Calculations on the point defect F_O in orthorhombic YOF (No. 62) (in the growth that favours it most) with r2SCAN with HSE06 band edges (remark: further charges may be stable) yield a formation energy with the Fermi level at midgap of -1.16 eV.

Calculations on Pb on Bi's site in Bi3Ga5O12 (Ia-3d) (in the growth that favours it most) with r2SCAN with HSE06 band edges yield a formation energy with the Fermi level at midgap of -0.21 eV.

Calculations on the point defect Ru_Zr in polar orthorhombic ZrO2 (in the growth that favours it most) with r2SCAN with HSE06 band edges yield a formation energy with the Fermi level at midgap of 1.47 eV.

With r2SCAN with HSE06 band edges, we obtain for the point defect Hf_Bi in monoclinic Bi6HfO8(PO4)2 (No. 5) (site 4c at 0.17 0.5 0.68, in the growth that favours it most) (remark: further charges may be stable) a formation energy with the Fermi level at midgap of 0.66 eV.

With r2SCAN with HSE06 band edges, we obtain for the point defect La_Ba in monoclinic Ba2LaNbO6 (No. 12) (in the growth that favours it most) (remark: further charges may be stable) a formation energy with the Fermi level at midgap of -0.75 eV.

With r2SCAN with HSE06 band edges, we obtain for the point defect Ge_i in monoclinic Sr2Ge3O8 (No. 12) (in the growth that favours it most) a formation energy with the Fermi level at midgap of 1.12 eV.

With r2SCAN with HSE06 band edges, we obtain for the point defect Cl_O in monoclinic CuNbO3 (No. 14) (site 4e at 0.25 0.62 0.01, in the growth that favours it most) (remark: further charges may be stable) a formation energy with the Fermi level at midgap of 1.65 eV.

With r2SCAN with HSE06 band edges, we obtain for the point defect Gd_Sc in monoclinic Ba2Sc2(B2O5)(BO3)2 (No. 15) (site 4a at 0 0 0, in the growth that favours it most) a formation energy with the Fermi level at midgap of 0.56 eV.

With r2SCAN with HSE06 band edges, we obtain for the point defect Nb_W in triclinic Li2W2O7 (No. 2) (site 2i at 0.19 0.95 0.84, in the growth that favours it most) a formation energy with the Fermi level at midgap of 0.93 eV.

Calculations on Eu on Ba's site in BaAl(BO3)F2 (P-62c) (in the growth that favours it most) with r2SCAN with HSE06 band edges (remark: further charges may be stable) yield a formation energy with the Fermi level at midgap of 0.50 eV.

With r2SCAN with HSE06 band edges, we obtain for Ta on Hf's site in HfO2 (Pca21) (in the growth that favours it most) (remark: further charges may be stable) a formation energy with the Fermi level at midgap of -0.76 eV.

Calculations on the point defect Mn_Sn in kesterite Ag2ZnSnS4 (in the growth that favours it most) with r2SCAN with HSE06 band edges (remark: further charges may be stable) yield a formation energy with the Fermi level at midgap of 0.93 eV.

Calculations on the point defect Al_Ti in tetragonal PdTiO4 (No. 109) (in equilibrium with the phases into which the crystal would decompose) with r2SCAN with HSE06 band edges (remark: further charges may be stable) yield a formation energy with the Fermi level at midgap of 0.45 eV.

Calculations on Mn on Ge's site in titanite-type CaGe2O5 (C2/c) (site 4e at 0 0.69 0.25, in the growth that favours it most) with r2SCAN with HSE06 band edges yield a formation energy with the Fermi level at midgap of 1.53 eV.

Calculations on the point defect Fe_Y in rhombohedral YBiO3 (No. 161) (in the growth that favours it most) with r2SCAN with HSE06 band edges (remark: further charges may be stable) yield a formation energy with the Fermi level at midgap of 0.64 eV.

With r2SCAN with HSE06 band edges, we obtain for the point defect Ca_Mg in diopside-type CaMgGe2O6 (in the growth that favours it most) a formation energy with the Fermi level at midgap of 0.41 eV.

Calculations on the point defect Ca_La in double perovskite La2MgGeO6 (in the growth that favours it most) with r2SCAN with HSE06 band edges yield a formation energy with the Fermi level at midgap of -0.43 eV.

Calculations on the point defect Nb_Ti in triclinic Ca4TiN4 (No. 2) (in the growth that favours it most) with r2SCAN with HSE06 band edges (remark: further charges may be stable) yield a formation energy with the Fermi level at midgap of -0.94 eV.

With r2SCAN with HSE06 band edges, we obtain for the point defect v_H in triclinic K2Zn(H2P2O7)2·2H2O (No. 2) (site 2i at 0.45 0.23 0.43, in the growth that favours it most) a formation energy with the Fermi level at midgap of 0.35 eV.

Calculations on the point defect Tm_W in trigonal TmAcWO6 (No. 149) (in the growth that favours it most) with r2SCAN with HSE06 band edges yield a formation energy with the Fermi level at midgap of 2.67 eV.

With r2SCAN with HSE06 band edges, we obtain for O on N's site in Ca3AsN (Pnma) (in the growth that favours it most) (remark: further charges may be stable) a formation energy with the Fermi level at midgap of -0.30 eV.

With r2SCAN with HSE06 band edges, we obtain for the point defect v_Br in orthorhombic La2NBr2F (No. 72) (in the growth that favours it most) a formation energy with the Fermi level at midgap of -0.78 eV.

Calculations on Cl on O's site in Ba4Sb6O19 (I23) (site 2a at 0 0 0, in the growth that favours it most) with r2SCAN with HSE06 band edges (remark: further charges may be stable) yield a formation energy with the Fermi level at midgap of -0.61 eV.

Calculations on the point defect La_Ba in rhombohedral BaAl2Sb2O7 (No. 155) (in the growth that favours it most) with r2SCAN with HSE06 band edges (remark: further charges may be stable) yield a formation energy with the Fermi level at midgap of 1.50 eV.

With r2SCAN with HSE06 band edges, we obtain for the point defect W_Ta in monoclinic Sr2TaN3 (No. 15) (in the growth that favours it most) a formation energy with the Fermi level at midgap of -0.36 eV.

With r2SCAN with HSE06 band edges, we obtain for the point defect v_S in monoclinic La3ONS2 (No. 12) (site 4i at 0.37 0 0.52, in the growth that favours it most) (remark: further charges may be stable) a formation energy with the Fermi level at midgap of -0.28 eV.

Calculations on the point defect W_Nb in monoclinic AgNb(PO4)2 (No. 12) (in the growth that favours it most) with r2SCAN with HSE06 band edges yield a formation energy with the Fermi level at midgap of 0.47 eV.

Calculations on the point defect Cl_O in monoclinic Lu2WO6 (No. 13) (site 4g at 0.35 0.03 0.07, in the growth that favours it most) with r2SCAN with HSE06 band edges (remark: further charges may be stable) yield a formation energy with the Fermi level at midgap of 0.93 eV.

With r2SCAN with HSE06 band edges, we obtain for the point defect Hf_Ba in monoclinic Ba2Hf3O8 (No. 12) (in the growth that favours it most) a formation energy with the Fermi level at midgap of -0.88 eV.

With r2SCAN with HSE06 band edges, we obtain for the point defect Gd_Zr in HfZrO4 (No. 115) (in the growth that favours it most) (remark: further charges may be stable) a formation energy with the Fermi level at midgap of -0.27 eV.

With r2SCAN with HSE06 band edges, we obtain for the point defect Al_Sn in monoclinic AgSnO(AsO4) (No. 15) (in equilibrium with the phases into which the crystal would decompose) (remark: further charges may be stable) a formation energy with the Fermi level at midgap of 1.14 eV.

Calculations on sodium-site vanadium in monoclinic Na2BeB2O5 (No. 15) (in the growth that favours it most) with r2SCAN with HSE06 band edges yield a formation energy with the Fermi level at midgap of 0.96 eV.